Computed values

| Formula | Symmetry | Case | Functional | Remark | ΔEB(Ir 4f) relative to Ir_i (q = -3) [eV] |
|---|---|---|---|---|---|
| β-Si3N4 | P63/m | interstitial Ir, charge -1, atom: Ir with 4 N at 2.15 to 2.78 Å and 4 Si at 2.29 to 2.72 Å, part of the defect | HSE06 ΔSCF on r2SCAN geometries | such values missed their lab check, which had only other elements; the frozen core may make Ir's shifts too large | 1.05 |